optB88-vdW//rev-vdW-DF2 predicts that SiH₃SiH₂* dissociation to SiH₃* and SiH₂* on the Si-terminated Mo₃Si(110) surface at a precoverage of 4.4 Cl nm⁻² (slab cell with a surface area of 1.35 nm²) (remark: the same calculation in rev-vdW-DF2 missed its lab check on clean surfaces' barriers) has a reverse reaction barrier with respect to separately adsorbed products of 0.78 eV and a change in transition-state energy from the clean surface, with both energies relative to the gas of -0.23 eV.
optB88-vdW//rev-vdW-DF2 predicts that HCOOH* dissociation into HCO* and OH* on Ru(0001) with 2.0 preadsorbed CH₂CHCHCH₂ per nm² (slab cell with a surface area of 1.02 nm²) (remark: the same calculation in rev-vdW-DF2 missed its lab check on clean surfaces' barriers; an adsorbed state may be short-lived) has a reverse reaction barrier with respect to separately adsorbed products of 0.80 eV.
RPBE//rev-vdW-DF2 gives the reaction SiH2Cl2* → SiH2Cl* + Cl* on Ni-terminated δ-Ni2Si(100) (axes b < a < c) precovered with 5.7 Cl per nm² (slab cell with a surface area of 1.05 nm²) (remark: the barrier may be too high, as the path starts above the reactants' lowest state) a reverse reaction barrier with respect to separately adsorbed products of 0.86 eV, an apparent activation energy relative to the gas-phase reactant of 0.80 eV and a change in transition-state energy from the clean surface, with both energies relative to the gas of 1.13 eV.
rev-vdW-DF2 predicts that Si₃H₈* dissociating to SiH₃SiH₂SiH₂* + H* on Co/Si-terminated CoSi(100) at 2.6 acac/nm² (1.56 nm² cell, acac: acetylacetonate) (remark: this method missed its lab check on clean surfaces' barriers) has a reverse reaction barrier with respect to separately adsorbed products of 0.61 eV and an apparent activation energy relative to the gas-phase reactant of -0.88 eV.